DFT results

Within DFT-r2SCAN, Mo solute at the fcc Ir Σ5 (001) twist boundary (dopant on Ir site, 1.35 dopant atoms/nm²) is found to have a shortest Mo-Ir contact of 2.62 Å, a Bader-analysis charge state of the molybdenum solute (negative = electrons gained) of 1.24 e and an increase in normal expansion over the pure, solute-free grain boundary of 0.00 Å.